Relaxed structures from a DFT study of one He atom in amorphous WO3

They can include metastable forms, forms that only their symmetry keeps from distorting, and reference structures, such as a clean host or a free molecule. Many lattices were held, and may come from another functional. Learned potentials proposed many of the starting structures, and made any amorphous part.

A cell of the film with one added He (1 He, 81 O and 27 W atoms), relaxed in r2SCAN+rVV10:
109
Lattice="13.3709 -1.4436 -0.6375 -1.4466 11.2492 -0.8458 -0.6031 -0.8131 14.2125" pbc="T T T"
O 10.461 9.119 -0.848
W 4.997 8.313 -0.668
O 6.475 4.557 -0.589
O 1.648 6.7 -0.633
O 10.894 0.499 -0.508
O 12.218 4.423 -0.323
O -0.3 8.329 -0.337
W 1.426 8.78 -0.102
O 5.723 6.984 0.081
O 3.328 8.441 0.149
O 5.833 9.735 0.195
O 1.926 1.931 0.279
W 7.029 0.312 0.439
O 1.359 10.522 0.431
O 4.404 2.769 0.685
W 3.564 1.138 1.065
O 5.271 0.445 1.32
O 7.951 1.103 1.614
O 1.313 8.278 1.877
He 11.296 -0.402 2.605
O 6.185 7.391 2.711
O 3.068 1.435 2.778
O 3.392 9.763 3.085
W 1.788 9.25 3.331
O 2.22 -0.489 4.354
O 3.181 3.341 4.423
W 6.134 7.068 4.373
O 4.423 5.946 4.484
O 6.883 5.353 4.593
W 2.526 1.423 4.723
O 1.692 8.279 4.841
O 7.69 7.844 5.026
O 5.062 8.538 5.126
O 0.971 1.869 5.251
W 3.638 4.67 5.513
O 2.061 5.762 5.513
O 7.963 3.149 5.936
O -0.413 6.837 5.902
O 3.518 1.211 6.107
O 5.251 4.127 6.219
W 7.17 4.585 6.34
W 1.171 7.138 6.424
O 8.518 5.873 6.527
O 5.917 6.724 6.707
W 8.105 7.732 6.939
O 3.259 7.667 6.998
W 4.917 8.323 6.964
O 9.63 8.46 7.084
O 2.837 4.183 7.177
O 6.843 9.031 7.214
O 0.801 8.835 7.303
O 4.548 10.039 7.656
O 1.204 6.06 7.996
O 8.149 0.689 8.341
O 11.824 4.207 8.281
O 7.177 4.513 8.258
O 0.508 3.434 8.526
W -0.023 9.84 8.622
W 1.856 4.44 8.745
O 7.788 7.029 8.74
O 0.178 -0.341 9.044
O 5.128 7.832 8.962
O 5.289 1.234 9.14
O -1.145 8.348 9.107
O 2.756 0.086 9.2
O 3.018 2.908 9.399
W 11.455 5.473 9.351
O 3.424 5.674 9.433
W 7.022 0.116 9.467
O 9.666 5.405 9.453
W 7.567 5.536 9.81
W 3.739 1.378 10.023
O 5.831 5.649 10.288
W 4.343 6.946 10.266
O 2.933 8.217 10.371
O 0.606 9.856 10.351
O 7.909 -0.953 10.581
O 1.432 4.819 10.68
O 7.225 1.491 10.83
O 7.921 3.975 10.801
O 11.05 7.273 10.941
O 8.716 9.001 10.986
O 4.433 -0.226 11.138
W 2.3 9.726 11.349
O 9.679 0.811 11.371
O 8.025 6.548 11.366
O 2.184 1.41 11.499
O 4.639 2.332 11.507
O 10.341 3.329 11.512
O -1.074 6.326 11.544
W 8.652 2.444 11.576
W 9.579 7.49 11.886
O 5.225 7.595 11.85
O 3.261 6.158 12.135
O -0.494 0.778 12.28
W 9.331 -0.71 12.362
W 1.938 4.88 12.425
O 1.176 8.4 12.398
O 3.68 9.467 12.509
W 11.259 4.613 12.564
W 0.909 1.627 12.749
O 0.526 3.396 12.721
O 9.868 5.689 12.899
O 8.276 2.47 13.228
O 3.099 3.687 13.165
O 7.719 -0.829 13.267
W 4.755 2.517 13.319
O 3.078 -0.271 13.438
O 5.79 0.982 13.609

A cell of the film with one added He (1 He, 81 O and 27 W atoms), relaxed in r2SCAN+rVV10:
109
Lattice="13.3709 -1.4436 -0.6375 -1.4466 11.2492 -0.8458 -0.6031 -0.8131 14.2125" pbc="T T T"
O 10.472 9.124 -0.853
W 5.001 8.323 -0.674
O 6.475 4.566 -0.594
O 1.652 6.708 -0.639
O 10.9 0.503 -0.508
O 12.223 4.427 -0.334
O -0.297 8.335 -0.346
W 1.429 8.787 -0.109
O 5.727 6.993 0.073
O 3.332 8.45 0.141
O 5.837 9.744 0.19
O 1.926 1.938 0.269
W 7.03 0.321 0.435
O 1.359 10.529 0.423
O 4.404 2.777 0.678
W 3.565 1.146 1.056
O 5.272 0.453 1.314
O 7.95 1.112 1.612
O 1.316 8.285 1.869
O 6.178 7.4 2.702
O 3.068 1.443 2.769
O 3.392 9.774 3.079
W 1.789 9.259 3.323
He 11.086 -1.269 3.447
O 2.219 -0.482 4.344
O 3.179 3.349 4.416
W 6.13 7.076 4.364
O 4.421 5.955 4.477
O 6.883 5.363 4.582
W 2.52 1.432 4.711
O 1.691 8.287 4.833
O 7.688 7.855 5.014
O 5.06 8.547 5.118
O 0.961 1.877 5.228
W 3.638 4.678 5.506
O 2.061 5.77 5.506
O 7.965 3.16 5.923
O -0.412 6.846 5.899
O 3.503 1.221 6.103
O 5.253 4.135 6.208
W 7.172 4.594 6.33
W 1.173 7.146 6.417
O 8.52 5.884 6.513
O 5.919 6.734 6.697
W 8.105 7.742 6.924
O 3.26 7.675 6.991
W 4.918 8.333 6.956
O 9.631 8.469 7.069
O 2.841 4.192 7.17
O 6.844 9.041 7.205
O 0.804 8.844 7.296
O 4.549 10.047 7.651
O 1.207 6.068 7.99
O 7.18 4.523 8.246
O 8.154 0.695 8.338
O 11.825 4.211 8.271
O 0.511 3.442 8.518
W -0.018 9.849 8.616
W 1.858 4.448 8.739
O 7.791 7.039 8.728
O 0.178 -0.337 9.042
O 5.13 7.839 8.953
O 5.291 1.242 9.134
O -1.137 8.351 9.098
O 2.757 0.095 9.193
W 11.46 5.479 9.341
O 3.021 2.916 9.393
O 9.67 5.415 9.441
O 3.429 5.681 9.426
W 7.026 0.122 9.463
W 7.574 5.547 9.799
W 3.742 1.387 10.017
O 5.837 5.659 10.278
W 4.349 6.952 10.258
O 0.608 9.862 10.345
O 2.939 8.225 10.365
O 7.912 -0.948 10.576
O 1.434 4.827 10.672
O 7.226 1.496 10.825
O 7.926 3.98 10.786
O 11.055 7.282 10.934
O 8.719 9.007 10.985
O 4.435 -0.218 11.131
W 2.304 9.732 11.341
O 9.681 0.818 11.373
O 8.032 6.554 11.356
O 2.185 1.417 11.493
O 4.641 2.34 11.5
O 10.344 3.336 11.501
O -1.069 6.333 11.534
W 8.653 2.454 11.567
O 5.229 7.604 11.843
W 9.585 7.497 11.88
O 3.265 6.165 12.127
O -0.496 0.789 12.271
W 9.336 -0.702 12.362
W 1.942 4.889 12.418
O 1.18 8.408 12.391
O 3.685 9.476 12.502
W 11.263 4.618 12.553
W 0.908 1.637 12.741
O 0.527 3.406 12.712
O 9.872 5.694 12.89
O 8.276 2.488 13.219
O 3.1 3.695 13.158
O 7.723 -0.817 13.264
W 4.757 2.525 13.312
O 3.082 -0.264 13.431
O 5.793 0.991 13.603

A cell of the film (81 O and 27 W atoms), relaxed in r2SCAN+rVV10:
108
Lattice="13.3709 -1.4436 -0.6375 -1.4466 11.2492 -0.8458 -0.6031 -0.8131 14.2125" pbc="T T T"
O 10.432 9.128 -0.854
W 4.939 8.282 -0.699
O 6.642 4.522 -0.587
O 10.84 0.508 -0.538
O 12.22 4.409 -0.402
O -0.319 8.339 -0.342
W 1.408 8.808 -0.114
O 5.701 6.959 0.022
O 3.277 8.407 0.143
O 5.778 9.714 0.134
W 7.037 0.306 0.383
O 1.386 10.543 0.442
O 1.917 1.939 0.56
O 4.439 2.76 0.633
W 3.592 1.17 1.141
O 5.289 0.435 1.27
O 7.974 1.077 1.558
O 1.26 8.296 1.869
O 6.204 7.342 2.724
O 3.243 1.414 2.883
O 3.376 9.721 3.083
W 1.762 9.241 3.331
O 2.227 -0.477 4.386
O 3.171 3.337 4.444
W 6.135 7.045 4.39
O 4.411 5.94 4.496
O 6.868 5.327 4.64
W 2.527 1.424 4.777
O 1.652 8.263 4.832
O 7.688 7.818 5.055
O 5.059 8.519 5.123
O 0.947 1.879 5.219
W 3.61 4.676 5.526
O 2.023 5.756 5.498
O -0.451 6.841 5.907
O 7.912 3.134 6.022
O 3.448 1.24 6.212
O 5.208 4.135 6.267
W 7.128 4.581 6.401
W 1.138 7.119 6.425
O 8.486 5.857 6.589
O 5.896 6.717 6.729
O 3.232 7.648 6.978
W 8.075 7.723 6.976
W 4.886 8.315 6.961
O 2.774 4.18 7.163
O 9.602 8.443 7.154
O 6.814 9.026 7.223
O 0.796 8.831 7.295
O 4.528 10.035 7.628
O 1.158 6.041 7.995
O 8.144 0.663 8.243
O 11.75 4.313 8.233
O 7.118 4.524 8.324
O 0.483 3.409 8.559
W -0.032 9.893 8.555
W 1.829 4.422 8.751
O 7.717 7.043 8.778
O 0.197 -0.298 8.881
O 5.055 7.839 8.966
O 5.328 1.219 9.14
O -1.193 8.443 9.083
O 2.783 0.11 9.16
O 3.072 2.946 9.344
W 11.406 5.563 9.33
W 7.035 0.124 9.402
O 3.351 5.701 9.425
O 9.615 5.471 9.482
W 7.516 5.557 9.865
W 3.751 1.411 10.003
O 5.765 5.68 10.341
W 4.282 6.948 10.278
O 2.853 8.27 10.338
O 0.552 9.931 10.312
O 7.917 -0.931 10.542
O 7.295 1.524 10.734
O 1.435 4.723 10.721
O 7.91 4.022 10.865
O 11.037 7.294 10.94
O 8.743 9.022 10.947
O 4.428 -0.199 11.146
O 9.716 0.808 11.32
W 2.235 9.748 11.288
O 2.322 1.447 11.396
O 10.366 3.351 11.431
O 7.965 6.604 11.403
O 4.737 2.389 11.474
W 8.698 2.45 11.534
O -1.084 6.383 11.488
O 5.149 7.692 11.828
W 9.557 7.503 11.879
O 3.222 6.197 12.095
W 9.317 -0.706 12.306
O -0.164 0.547 12.403
O 1.11 8.446 12.388
W 11.266 4.637 12.514
W 1.953 4.799 12.458
O 3.535 9.546 12.516
W 1.251 1.348 12.888
O 0.871 3.161 12.856
O 9.853 5.683 12.858
O 7.697 -0.879 13.204
O 8.348 2.396 13.192
O 3.321 3.839 13.206
W 4.845 2.564 13.285
O 2.814 -0.1 13.355
O 1.008 5.852 13.521
O 5.811 0.969 13.564

A cell of the film with one added He (1 He, 81 O and 27 W atoms), relaxed in r2SCAN+rVV10:
109
Lattice="12.829 -0.6131 0.3698 -0.6221 13.4066 -0.1375 0.381 -0.1346 13.0715" pbc="T T T"
O 5.006 0.088 0.191
O 6.443 2.181 0.233
O 1.447 8.761 0.423
O 5.069 10.714 0.459
O 9.018 1.383 0.58
W 10.403 0.097 0.729
W 8.023 2.988 0.797
O 8.846 7.312 0.799
O -0.141 10.904 1.032
O 2.138 6.15 1.098
W 10.177 8.337 1.1
O 10.99 12.223 1.337
O 6.211 7.431 1.367
O 3.885 8.471 1.445
O 7.005 4.532 1.545
O 2.846 11.733 1.504
W 5.697 1.193 1.808
W 2.27 7.686 1.819
O 8.373 12.415 1.797
O 9.753 9.83 2.034
O 7.081 10.016 2.15
O 9.361 3.433 2.232
W 5.537 9.052 2.314
O 10.76 1.009 2.525
O 4.295 2.082 2.546
W 6.513 5.998 2.49
O 10.994 7.48 2.468
O 5 13.059 2.508
O 7.118 1.88 2.601
O 0.743 8.227 2.788
W 11.562 11.211 2.826
O 4.54 10.428 3.067
W 8.237 11.239 3.131
O -0.14 12.869 3.173
O 4.993 5.534 3.362
W 3.258 11.768 3.372
W 10.288 2.455 3.467
O 2.946 7.149 3.505
O 3.125 0.124 3.627
O 7.803 6.3 3.567
O 5.719 8.203 3.785
O 11.83 9.59 3.795
O 10.01 11.66 3.774
O 1.963 10.813 3.914
O 11.774 3.278 4.16
W 12.066 7.782 4.226
O 7.198 12.056 4.2
W 3.359 1.831 4.334
O 12.034 5.886 4.436
O 3.67 3.652 4.461
O 1.497 5.14 4.513
W 3.237 5.54 4.46
O 8.282 9.653 4.482
O 9.254 1.999 4.735
O 1.647 1.937 4.884
O 4.208 12.244 4.968
O 10.295 7.704 5.15
O 0.036 8.632 5.411
O 11.856 0.476 5.665
O 4.305 1.288 5.697
W 12.249 4.49 5.656
W 8.839 8.58 5.787
O 3.834 9.246 5.938
O 3.622 6.053 6.027
O 0.17 3.582 6.228
O 7.608 7.5 6.247
O 11.523 10.713 6.189
W 0.249 1.726 6.287
O 10.701 4.477 6.36
O 0.149 6.345 6.571
O 2.118 11.347 6.685
W 4.389 12.959 6.679
O 1.257 0.38 7.016
O 6.49 0.332 7.078
O 9.32 9.548 7.277
W 3.187 10.033 7.298
O 4.653 11.333 7.503
W 0.143 7.913 7.555
O 1.724 8.76 7.621
W 11.04 10.382 7.782
O 3.723 0.139 8.023
O 11.621 8.559 8.018
O 10.013 12.062 8.007
O -0.258 11.686 8.224
O 12.099 1.231 8.341
W 1.43 12.674 8.391
O 3.852 9.299 8.99
O 0 7.232 9.107
W 11.028 0.04 9.262
O 2.268 11.316 9.27
O 1.631 0.336 9.78
O 9.594 0.773 9.821
O 10.302 10.203 9.885
O 11.196 12.618 10.477
W 3.237 9.859 10.642
O 1.442 9.27 10.884
O 4.423 11.299 11.103
W 10.698 10.792 11.505
O 3.985 8.657 11.591
He 1.778 3.515 11.754
O 12.44 10.533 11.886
O 2.415 10.968 12.314
O 9.62 12.112 12.348
O 8.953 3.715 12.517
O 10.098 9.442 12.491
W 0.775 9.835 12.612
O 11.964 0.816 12.913
O 12.134 8.089 13.013
W 4.211 11.646 12.968

A cell of the film with one added He (1 He, 81 O and 27 W atoms), relaxed in r2SCAN+rVV10:
109
Lattice="12.829 -0.6131 0.3698 -0.6221 13.4066 -0.1375 0.381 -0.1346 13.0715" pbc="T T T"
O 5.011 0.084 0.19
O 6.441 2.183 0.235
O 1.446 8.766 0.426
O 5.07 10.708 0.459
O 9.017 1.387 0.581
W 10.402 0.102 0.732
W 8.021 2.99 0.8
O 8.845 7.316 0.792
O -0.145 10.905 1.032
O 2.127 6.152 1.096
W 10.177 8.339 1.098
O 10.989 12.227 1.339
O 6.211 7.428 1.361
O 3.881 8.466 1.443
O 2.847 11.73 1.501
O 7.001 4.532 1.55
W 5.697 1.189 1.808
W 2.265 7.683 1.822
O 8.37 12.413 1.793
O 9.751 9.832 2.033
O 7.08 10.012 2.148
O 9.356 3.435 2.237
W 5.535 9.048 2.307
O 10.748 1.006 2.535
O 4.296 2.079 2.547
W 6.51 6.001 2.493
O 10.989 7.48 2.468
O 4.999 13.055 2.507
O 7.119 1.874 2.603
O 0.738 8.226 2.788
W 11.559 11.212 2.826
O 4.538 10.422 3.064
W 8.235 11.237 3.127
O -0.142 12.868 3.176
O 4.99 5.533 3.364
W 3.257 11.764 3.369
W 10.279 2.456 3.474
O 2.942 7.144 3.504
O 3.125 0.12 3.626
O 7.801 6.302 3.567
O 5.716 8.195 3.777
O 11.825 9.59 3.795
O 10.006 11.66 3.773
O 1.961 10.808 3.911
O 11.768 3.277 4.163
W 12.061 7.782 4.227
O 7.193 12.053 4.196
W 3.361 1.826 4.334
O 12.03 5.885 4.436
O 3.673 3.648 4.465
O 1.494 5.132 4.504
W 3.235 5.534 4.459
O 8.28 9.653 4.481
O 9.246 2.004 4.744
O 1.649 1.934 4.883
O 4.209 12.236 4.966
O 10.292 7.705 5.153
O 0.033 8.633 5.411
O 11.858 0.474 5.672
O 4.306 1.279 5.696
W 12.25 4.49 5.656
W 8.837 8.584 5.791
O 3.831 9.232 5.942
O 3.611 6.048 6.028
O 0.175 3.582 6.226
O 11.521 10.719 6.189
W 0.254 1.726 6.289
O 7.605 7.506 6.253
O 10.704 4.476 6.367
O 0.155 6.347 6.566
O 2.123 11.343 6.683
W 4.395 12.949 6.676
O 1.263 0.381 7.019
O 6.497 0.323 7.071
O 9.317 9.556 7.278
W 3.189 10.027 7.3
O 4.66 11.322 7.5
W 0.139 7.914 7.552
O 1.719 8.761 7.628
W 11.04 10.387 7.781
O 3.732 0.13 8.022
O 11.619 8.564 8.015
O 10.019 12.07 8.008
O -0.254 11.687 8.223
O 12.109 1.236 8.345
W 1.436 12.67 8.389
He 8.33 4.422 8.931
O 3.852 9.29 8.991
O -0.015 7.229 9.101
W 11.033 0.048 9.264
O 2.272 11.308 9.266
O 1.643 0.331 9.782
O 9.599 0.783 9.819
O 10.305 10.211 9.884
O 11.201 12.626 10.479
W 3.237 9.854 10.643
O 1.441 9.267 10.886
O 4.425 11.292 11.102
W 10.701 10.799 11.505
O 3.984 8.654 11.594
O 12.442 10.537 11.885
O 2.416 10.968 12.311
O 9.624 12.12 12.347
O 8.95 3.719 12.521
O 10.099 9.449 12.49
W 0.776 9.837 12.613
O 11.966 0.825 12.924
O 12.133 8.091 13.011
W 4.213 11.643 12.966

A cell of the film with one added He (1 He, 81 O and 27 W atoms), relaxed in r2SCAN+rVV10:
109
Lattice="12.829 -0.6131 0.3698 -0.6221 13.4066 -0.1375 0.381 -0.1346 13.0715" pbc="T T T"
O 5.006 0.088 0.194
O 6.442 2.183 0.24
O 1.448 8.764 0.43
O 5.069 10.713 0.463
O 9.016 1.386 0.589
W 10.402 0.1 0.736
W 8.022 2.99 0.808
O 8.844 7.315 0.799
O -0.142 10.906 1.037
O 2.136 6.151 1.105
W 10.175 8.339 1.104
O 10.989 12.226 1.342
O 6.209 7.43 1.374
O 3.882 8.47 1.451
O 2.845 11.733 1.506
O 7.002 4.532 1.556
W 5.693 1.194 1.813
W 2.267 7.685 1.828
O 8.371 12.415 1.799
O 9.751 9.832 2.038
O 9.357 3.432 2.246
O 7.079 10.015 2.155
W 5.535 9.052 2.319
O 10.756 1.007 2.536
O 4.288 2.082 2.548
W 6.509 5.999 2.501
O 10.987 7.48 2.474
O 4.996 13.06 2.512
O 7.111 1.881 2.61
O 0.736 8.222 2.791
W 11.559 11.211 2.831
O 4.538 10.429 3.071
W 8.234 11.24 3.134
O -0.145 12.87 3.18
O 4.988 5.535 3.372
W 3.255 11.768 3.373
W 10.282 2.452 3.48
O 2.942 7.151 3.513
O 3.119 0.123 3.628
O 7.799 6.301 3.578
O 5.715 8.204 3.791
O 11.828 9.591 3.799
O 10.007 11.66 3.778
O 1.96 10.81 3.915
O 11.767 3.277 4.175
W 12.061 7.782 4.231
O 7.194 12.058 4.202
W 3.35 1.831 4.334
O 12.024 5.886 4.446
O 3.661 3.652 4.464
O 1.49 5.144 4.52
W 3.232 5.54 4.467
O 8.278 9.656 4.489
O 9.247 1.993 4.746
O 1.637 1.937 4.88
O 4.206 12.246 4.969
O 10.292 7.711 5.159
O 0.035 8.634 5.414
O 11.849 0.478 5.684
O 4.292 1.287 5.699
W 12.243 4.493 5.667
W 8.837 8.588 5.797
O 3.841 9.248 5.943
O 3.617 6.05 6.036
O 0.171 3.586 6.236
O 11.522 10.721 6.193
W 0.25 1.729 6.295
O 7.607 7.508 6.261
O 10.697 4.477 6.376
O 0.144 6.35 6.581
O 2.128 11.356 6.687
W 4.389 12.961 6.678
O 1.262 0.384 7.02
O 6.489 0.339 7.067
O 9.319 9.561 7.284
W 3.194 10.037 7.302
O 4.66 11.337 7.505
W 0.143 7.921 7.56
O 1.724 8.769 7.618
He 8.153 2.947 7.652
W 11.042 10.39 7.786
O 3.73 0.142 8.03
O 11.62 8.566 8.02
O 10.021 12.073 8.016
O -0.252 11.69 8.226
O 12.111 1.238 8.355
W 1.436 12.677 8.394
O 3.854 9.3 8.993
O 0.006 7.246 9.114
W 11.037 0.048 9.274
O 2.272 11.316 9.272
O 1.638 0.339 9.785
O 9.605 0.783 9.834
O 10.306 10.21 9.889
O 11.205 12.621 10.487
W 3.237 9.859 10.646
O 1.442 9.271 10.889
O 4.425 11.297 11.107
W 10.7 10.796 11.511
O 3.984 8.657 11.594
O 12.441 10.534 11.891
O 2.416 10.969 12.316
O 9.622 12.117 12.352
O 8.953 3.719 12.531
O 10.098 9.445 12.495
W 0.776 9.836 12.618
O 11.963 0.823 12.923
O 12.133 8.09 13.02
W 4.212 11.646 12.971

A cell of the film with one added He (1 He, 81 O and 27 W atoms), relaxed in r2SCAN+rVV10:
109
Lattice="12.829 -0.6131 0.3698 -0.6221 13.4066 -0.1375 0.381 -0.1346 13.0715" pbc="T T T"
O 5 0.094 0.189
O 6.449 2.178 0.23
O 1.449 8.758 0.422
O 5.074 10.723 0.454
O 9.023 1.38 0.581
W 10.409 0.095 0.73
W 8.029 2.985 0.796
O 8.844 7.31 0.799
O -0.138 10.902 1.031
O 2.153 6.15 1.092
W 10.178 8.333 1.1
O 10.995 12.222 1.339
O 6.208 7.43 1.367
O 3.885 8.481 1.447
O 7.009 4.531 1.54
O 2.848 11.733 1.503
W 5.696 1.197 1.805
W 2.275 7.684 1.819
O 8.379 12.413 1.798
O 9.757 9.828 2.033
O 7.086 10.012 2.148
O 9.365 3.431 2.232
W 5.541 9.052 2.315
O 10.762 1.006 2.528
O 4.293 2.084 2.543
W 6.516 5.995 2.487
O 10.992 7.474 2.468
O 5.003 13.063 2.505
O 7.116 1.886 2.6
O 0.743 8.214 2.785
W 11.567 11.208 2.826
O 4.549 10.434 3.065
W 8.241 11.236 3.131
O -0.135 12.865 3.176
O 4.998 5.532 3.361
W 3.263 11.768 3.37
W 10.289 2.452 3.469
O 2.952 7.146 3.502
O 3.127 0.123 3.625
O 7.806 6.298 3.563
O 5.72 8.206 3.787
O 11.836 9.585 3.792
O 10.015 11.655 3.774
O 1.97 10.808 3.911
O 11.776 3.274 4.164
W 12.069 7.777 4.226
O 7.201 12.053 4.199
W 3.359 1.83 4.332
O 12.032 5.881 4.439
O 3.673 3.651 4.463
O 1.499 5.141 4.514
W 3.241 5.538 4.46
O 8.285 9.651 4.483
O 9.253 1.996 4.735
O 1.646 1.937 4.877
O 4.212 12.245 4.967
O 10.298 7.703 5.15
O 0.041 8.628 5.409
O 11.856 0.476 5.659
O 4.301 1.286 5.696
W 12.251 4.487 5.659
W 8.84 8.575 5.788
O 3.84 9.244 5.937
O 3.625 6.052 6.027
O 0.176 3.579 6.229
O 7.609 7.492 6.241
O 11.513 10.702 6.186
W 0.249 1.723 6.283
O 10.704 4.471 6.366
O 0.15 6.343 6.574
O 2.123 11.345 6.681
W 4.39 12.958 6.677
O 1.258 0.375 7.008
O 6.488 0.336 7.077
O 9.315 9.539 7.283
W 3.192 10.031 7.296
O 4.657 11.332 7.502
W 0.147 7.91 7.557
O 1.727 8.759 7.618
W 11.037 10.375 7.782
O 3.722 0.136 8.022
O 11.622 8.553 8.018
O 10.011 12.056 8.003
O -0.258 11.682 8.217
O 12.099 1.225 8.335
W 1.429 12.67 8.386
O 3.854 9.299 8.989
O 0.009 7.232 9.11
W 11.025 0.036 9.257
O 2.266 11.314 9.268
O 1.627 0.334 9.773
O 9.591 0.769 9.812
O 10.304 10.199 9.882
O 11.192 12.615 10.473
W 3.238 9.86 10.641
O 1.443 9.269 10.883
O 4.421 11.302 11.1
W 10.698 10.788 11.504
O 3.987 8.66 11.59
O 12.439 10.531 11.885
He 12.759 4.203 12.018
O 2.416 10.966 12.313
O 9.625 12.109 12.349
O 8.961 3.711 12.517
O 10.097 9.438 12.489
W 0.778 9.832 12.612
O 11.97 0.814 12.914
O 12.134 8.087 13.014
W 4.211 11.65 12.966

A cell of the film with one added He (1 He, 81 O and 27 W atoms), relaxed in r2SCAN+rVV10:
109
Lattice="12.829 -0.6131 0.3698 -0.6221 13.4066 -0.1375 0.381 -0.1346 13.0715" pbc="T T T"
O 5.002 0.08 0.198
O 6.435 2.177 0.241
O 1.438 8.758 0.431
O 5.063 10.704 0.467
O 9.009 1.381 0.589
W 10.395 0.096 0.738
W 8.014 2.985 0.806
O 8.838 7.309 0.804
O -0.15 10.901 1.039
O 2.124 6.146 1.107
W 10.17 8.334 1.106
O 10.982 12.222 1.347
O 6.202 7.427 1.367
O 3.874 8.466 1.451
O 2.841 11.726 1.512
O 6.996 4.53 1.554
W 5.688 1.188 1.815
W 2.26 7.681 1.83
O 8.364 12.41 1.803
O 9.745 9.827 2.041
O 9.351 3.43 2.242
O 7.074 10.009 2.156
W 5.529 9.047 2.315
O 10.746 1.003 2.538
W 6.504 5.998 2.497
O 10.985 7.476 2.475
O 4.993 13.055 2.516
O 7.107 1.877 2.61
O 4.284 2.075 2.55
O 0.734 8.225 2.796
W 11.554 11.207 2.833
O 4.535 10.422 3.074
W 8.229 11.234 3.137
O -0.148 12.864 3.182
O 4.984 5.53 3.368
W 3.253 11.761 3.379
W 10.276 2.451 3.478
O 2.937 7.143 3.513
O 3.117 0.117 3.634
O 7.795 6.3 3.572
O 5.71 8.193 3.784
O 11.82 9.586 3.803
O 10.001 11.655 3.781
O 1.957 10.805 3.921
O 11.764 3.273 4.17
W 12.056 7.778 4.234
O 7.188 12.049 4.206
W 3.35 1.825 4.34
O 12.027 5.881 4.443
O 3.663 3.646 4.467
O 1.49 5.134 4.521
W 3.231 5.533 4.467
O 8.275 9.648 4.489
O 9.242 1.998 4.747
O 1.638 1.932 4.889
O 4.203 12.238 4.976
O 10.286 7.697 5.157
O 0.027 8.628 5.419
O 11.848 0.472 5.673
O 4.295 1.281 5.703
W 12.242 4.486 5.664
W 8.83 8.575 5.795
O 3.831 9.242 5.945
O 3.616 6.045 6.035
O 0.164 3.578 6.236
O 11.517 10.708 6.197
W 0.242 1.721 6.294
O 7.598 7.497 6.254
O 10.694 4.475 6.37
O 0.142 6.342 6.579
O 2.113 11.344 6.691
W 4.383 12.955 6.685
O 1.251 0.376 7.023
O 6.483 0.331 7.083
O 9.313 9.543 7.284
W 3.183 10.029 7.304
O 4.648 11.33 7.511
W 0.137 7.91 7.562
O 1.718 8.756 7.625
W 11.033 10.378 7.789
O 3.717 0.134 8.03
O 11.614 8.555 8.027
O 10.007 12.058 8.013
O -0.264 11.682 8.232
O 12.093 1.227 8.348
W 1.424 12.669 8.397
O 3.845 9.294 8.996
O -0.003 7.23 9.115
W 11.02 0.037 9.268
O 2.262 11.311 9.276
O 1.626 0.331 9.788
O 9.585 0.769 9.824
He 4.74 5.065 9.871
O 10.296 10.201 9.892
O 11.188 12.617 10.484
W 3.229 9.854 10.649
O 1.433 9.268 10.891
O 4.418 11.29 11.111
W 10.691 10.79 11.513
O 3.974 8.65 11.597
O 12.432 10.531 11.893
O 2.409 10.964 12.321
O 9.614 12.111 12.356
O 8.945 3.712 12.527
O 10.09 9.44 12.498
W 0.768 9.831 12.62
O 11.956 0.817 12.925
O 12.126 8.086 13.019
W 4.206 11.639 12.976

A cell of the film with one added He (1 He, 81 O and 27 W atoms), relaxed in r2SCAN+rVV10:
109
Lattice="12.829 -0.6131 0.3698 -0.6221 13.4066 -0.1375 0.381 -0.1346 13.0715" pbc="T T T"
O 5.014 0.082 0.192
O 6.444 2.182 0.235
O 1.449 8.762 0.422
O 5.073 10.706 0.461
O 9.019 1.386 0.581
W 10.404 0.101 0.729
W 8.023 2.991 0.799
O 8.85 7.314 0.796
O -0.14 10.904 1.031
O 2.132 6.151 1.099
W 10.181 8.339 1.098
O 10.991 12.227 1.338
O 6.214 7.431 1.356
O 3.885 8.468 1.442
O 7.005 4.535 1.547
O 2.852 11.729 1.505
W 5.7 1.191 1.809
W 2.27 7.685 1.821
O 8.374 12.414 1.795
O 9.755 9.831 2.034
O 7.084 10.014 2.149
O 9.36 3.435 2.235
W 5.539 9.05 2.306
O 10.755 1.008 2.53
O 4.296 2.078 2.544
W 6.513 6.003 2.489
O 10.997 7.481 2.466
O 5.004 13.057 2.51
O 7.119 1.879 2.604
O 0.745 8.234 2.788
W 11.564 11.212 2.825
O 4.544 10.423 3.067
W 8.239 11.239 3.129
O -0.138 12.869 3.173
O 4.993 5.533 3.36
W 3.264 11.765 3.373
W 10.285 2.456 3.47
O 2.946 7.147 3.506
O 3.128 0.12 3.627
O 7.805 6.303 3.564
O 5.721 8.193 3.773
O 11.83 9.591 3.795
O 10.012 11.66 3.773
O 1.968 10.81 3.915
O 11.774 3.278 4.16
W 12.067 7.783 4.225
O 7.2 12.056 4.198
W 3.361 1.828 4.332
O 12.04 5.886 4.433
O 3.673 3.649 4.459
O 1.499 5.136 4.511
W 3.24 5.537 4.458
O 8.283 9.653 4.483
O 9.253 2.003 4.74
O 1.649 1.935 4.882
O 4.214 12.241 4.969
O 10.296 7.701 5.148
O 0.036 8.632 5.411
O 11.859 0.473 5.665
O 4.306 1.285 5.696
W 12.253 4.492 5.654
W 8.841 8.579 5.787
O 3.842 9.248 5.938
O 3.624 6.048 6.027
O 0.171 3.581 6.226
O 7.61 7.5 6.249
O 11.531 10.711 6.19
W 0.251 1.725 6.286
O 10.705 4.483 6.36
O 0.157 6.345 6.568
O 2.125 11.349 6.684
W 4.393 12.96 6.678
O 1.261 0.381 7.017
O 6.494 0.334 7.077
O 9.326 9.547 7.275
W 3.194 10.035 7.297
O 4.659 11.335 7.504
W 0.149 7.913 7.552
O 1.73 8.761 7.616
W 11.047 10.38 7.782
O 3.728 0.139 8.024
O 11.626 8.558 8.02
O 10.02 12.06 8.005
O -0.252 11.685 8.225
O 12.101 1.232 8.339
W 1.436 12.674 8.391
O 3.856 9.298 8.989
O 0.011 7.231 9.104
W 11.03 0.04 9.26
O 2.274 11.316 9.269
O 1.637 0.336 9.782
O 9.594 0.77 9.815
O 10.307 10.205 9.885
O 11.199 12.621 10.476
W 3.24 9.858 10.641
He 3.597 4.628 10.725
O 1.444 9.273 10.882
O 4.43 11.293 11.104
W 10.702 10.796 11.505
O 3.984 8.653 11.589
O 12.443 10.537 11.886
O 2.42 10.968 12.313
O 9.623 12.116 12.347
O 8.953 3.717 12.519
O 10.101 9.446 12.492
W 0.779 9.836 12.611
O 11.966 0.821 12.916
O 12.136 8.091 13.01
W 4.217 11.641 12.969
